Computed values

* tetragonal Nb2MoO6 in P42/mnm, tetragonal, uniaxial ε_[001] = -2.25%, ε_⊥ = 0: r2SCAN average nearest-neighbor distance ⟨d_NN⟩ 2.003 Å, shortest Mo–neighbor distance in the first coordination shell 2.042 Å, distance from Mo to its farthest first-shell neighbor 2.082 Å
* ScGa2AlO6 in R3, +1% uniaxial strain along [11-20], other dimensions held: PBE average nearest-neighbor distance ⟨d_NN⟩ 1.946 Å, shortest O–neighbor distance in the first coordination shell 1.906 Å, distance from O to its farthest first-shell neighbor 2.214 Å
* CoPtPd2Si4 in Pm, +1.5% uniaxial strain along [001], other dimensions held: PBE average nearest-neighbor distance ⟨d_NN⟩ 2.387 Å, shortest Pd–neighbor distance in the first coordination shell 2.427 Å, distance from Pd to its farthest first-shell neighbor 2.927 Å
* rhombohedral GeSb2Se4 in R-3m, rhombohedral, +1.5% biaxial (0001) strain at constant perpendicular cell length: PBEsol average nearest-neighbor distance ⟨d_NN⟩ 2.770 Å, shortest Sb–neighbor distance in the first coordination shell 2.815 Å, distance from Sb to its farthest first-shell neighbor 2.815 Å
* orthorhombic LaNiIn2 in Cmmm, orthorhombic, +0.75% shear, axes [001] and [100]: PBEsol average nearest-neighbor distance ⟨d_NN⟩ 2.739 Å, shortest In–neighbor distance in the first coordination shell 2.502 Å, distance from In to its farthest first-shell neighbor 2.796 Å
* Hf2ZrNbO8 in Amm2, +1% biaxial strain in the (010) plane, other dimensions held: PBEsol average nearest-neighbor distance ⟨d_NN⟩ 2.051 Å, shortest Nb–neighbor distance in the first coordination shell 2.025 Å, distance from Nb to its farthest first-shell neighbor 2.378 Å
* hexagonal InGaGe in P63/mmc, hexagonal, cell parameters taken from InAlGe: PBEsol average nearest-neighbor distance ⟨d_NN⟩ 2.747 Å, mean bond length between the Ga site and its 3 nearest neighbours 2.510 Å
* ZnAl2O4 in Fd-3m, on the lattice of ZnGa2O4: PBEsol average nearest-neighbor distance ⟨d_NN⟩ 1.978 Å, mean bond length between the Al site and its 6 nearest neighbours 1.971 Å
* hexagonal MoSeTe in P63mc, hexagonal, +1% biaxial (0001) strain at constant perpendicular cell length: PBE+D3(BJ) average nearest-neighbor distance ⟨d_NN⟩ 2.604 Å, shortest Te–neighbor distance in the first coordination shell 2.717 Å, distance from Te to its farthest first-shell neighbor 2.717 Å
* Ti3AlB in Pm-3m, -3.6% uniaxial strain along [110], other dimensions held: PBE average nearest-neighbor distance ⟨d_NN⟩ 2.267 Å, shortest Ti–neighbor distance in the first coordination shell 2.097 Å, distance from Ti to its farthest first-shell neighbor 2.135 Å
* trigonal Nb2WCN2 in P3m1, trigonal, uniaxial ε_[0001] = +1.6%, ε_⊥ = 0: PBE average nearest-neighbor distance ⟨d_NN⟩ 2.219 Å, shortest Nb–neighbor distance in the first coordination shell 2.229 Å, distance from Nb to its farthest first-shell neighbor 2.299 Å
* trigonal MgCd3O4 in P3m1, trigonal, uniaxial ε_[0001] = +1%, ε_⊥ = 0: LDA average nearest-neighbor distance ⟨d_NN⟩ 2.093 Å, shortest Cd–neighbor distance in the first coordination shell 2.159 Å, distance from Cd to its farthest first-shell neighbor 2.188 Å
* cubic AgCu2Pb in F-43m, cubic, cell parameters taken from AgCu2Sn: PBE average nearest-neighbor distance ⟨d_NN⟩ 2.773 Å, mean bond length between the Pb site and its 8 nearest neighbours 2.773 Å
* cubic SiGe7 in P-43m, cubic, -1.5% biaxial (001) strain at constant perpendicular cell length: PBE average nearest-neighbor distance ⟨d_NN⟩ 2.435 Å, shortest Ge–neighbor distance in the first coordination shell 2.419 Å, distance from Ge to its farthest first-shell neighbor 2.462 Å
* SnMgO2, two-dimensional crystal: PBEsol average nearest-neighbor distance ⟨d_NN⟩ 2.046 Å, distance between the outermost atomic planes 1.463 Å, lattice constant a 3.897 Å, mean bond length between the Mg site and its 4 nearest neighbours 1.981 Å
* trigonal WMoSe2Te2 in P3m1, trigonal, uniaxial ε_[11-20] = +1.5%, ε_⊥ = 0: rev-vdW-DF2 average nearest-neighbor distance ⟨d_NN⟩ 2.613 Å, shortest W–neighbor distance in the first coordination shell 2.561 Å, distance from W to its farthest first-shell neighbor 2.733 Å
* beta-quartz GeO2: PBEsol (remark: doubtful) average nearest-neighbor distance ⟨d_NN⟩ 1.754 Å
* orthorhombic Au3Cu3Sn2 in Amm2, orthorhombic, uniaxial ε_[100] = +4.5%, ε_⊥ = 0: PBEsol average nearest-neighbor distance ⟨d_NN⟩ 2.685 Å, shortest Sn–neighbor distance in the first coordination shell 2.763 Å, distance from Sn to its farthest first-shell neighbor 3.128 Å
* GaAlAs2 in R3m, on the lattice of GaAlP2: PBE average nearest-neighbor distance ⟨d_NN⟩ 2.384 Å, mean bond length between the As site and its 4 nearest neighbours 2.386 Å
* ZnGeN2 in P-6m2, on the lattice of ZnSiN2: r2SCAN+D3(BJ) average nearest-neighbor distance ⟨d_NN⟩ 1.799 Å, mean bond length between the Ge site and its 3 nearest neighbours 1.799 Å
* tetragonal Pb2BiNbO6 in P4/mmm, tetragonal, cell parameters taken from Ba2BiNbO6: PBE average nearest-neighbor distance ⟨d_NN⟩ 2.272 Å, mean bond length between the Pb site and its 12 nearest neighbours 3.061 Å
* orthorhombic SnGeSi in Imm2, orthorhombic, uniaxial ε_[100] = +3%, ε_⊥ = 0: r2SCAN average nearest-neighbor distance ⟨d_NN⟩ 2.528 Å, shortest Ge–neighbor distance in the first coordination shell 2.477 Å, distance from Ge to its farthest first-shell neighbor 2.625 Å
* monoclinic LiNbO3 in P21/c, monoclinic, uniaxial ε_[010] = +3%, ε_⊥ = 0: PBEsol average nearest-neighbor distance ⟨d_NN⟩ 1.913 Å, shortest Li–neighbor distance in the first coordination shell 1.931 Å, distance from Li to its farthest first-shell neighbor 2.288 Å
* rhombohedral TaNbC2 in R-3m, rhombohedral, uniaxial ε_[11-20] = +3%, ε_⊥ = 0: PBEsol average nearest-neighbor distance ⟨d_NN⟩ 2.218 Å, shortest Nb–neighbor distance in the first coordination shell 2.233 Å, distance from Nb to its farthest first-shell neighbor 2.267 Å
* monoclinic SnSi3O8 in C2/m, monoclinic, cell parameters taken from GeSi3O8: PBEsol average nearest-neighbor distance ⟨d_NN⟩ 1.765 Å, mean bond length between the Sn site and its 6 nearest neighbours 1.969 Å
* rhombohedral Al4P3 in R-3m, rhombohedral, cell parameters taken from Sn4P3: rev-vdW-DF2 average nearest-neighbor distance ⟨d_NN⟩ 2.462 Å, average distance from the Al site to the atoms in its nearest-neighbour shell 2.647 Å
* BiSBr, two-dimensional crystal, biaxial strain ε_∥ = -0.75%: PBEsol average nearest-neighbor distance ⟨d_NN⟩ 2.819 Å, distance between the outermost atomic planes 6.549 Å, shortest Bi–neighbor distance in the first coordination shell 2.783 Å, distance from Bi to its farthest first-shell neighbor 2.891 Å
* monoclinic TaSnS4 in P2/m, monoclinic, cell parameters taken from TaPtS4: r2SCAN+D3(BJ) average nearest-neighbor distance ⟨d_NN⟩ 2.451 Å, mean bond length between the Sn site and its 6 nearest neighbours 2.537 Å
* ScZnTlC2 in P-4m2, on the lattice of ScZnInC2: PBE average nearest-neighbor distance ⟨d_NN⟩ 2.255 Å, mean bond length between the Tl site and its 6 nearest neighbours 2.566 Å
* rhombohedral LuInPF in R3m, rhombohedral, cell parameters taken from LuAgPF: PBE average nearest-neighbor distance ⟨d_NN⟩ 2.505 Å, mean bond length between the In site and its 4 nearest neighbours 2.679 Å
* β-Ag2Te in P21/c, +1.5% biaxial strain in the (001) plane, other dimensions held: r2SCAN average nearest-neighbor distance ⟨d_NN⟩ 2.878 Å, shortest Te–neighbor distance in the first coordination shell 2.865 Å, distance from Te to its farthest first-shell neighbor 3.252 Å
* orthorhombic Na2Ge2Se5 in Cmcm, orthorhombic, uniaxial ε_[010] = -2.4%, ε_⊥ = 0: PBEsol average nearest-neighbor distance ⟨d_NN⟩ 2.483 Å, shortest Se–neighbor distance in the first coordination shell 2.302 Å, distance from Se to its farthest first-shell neighbor 2.394 Å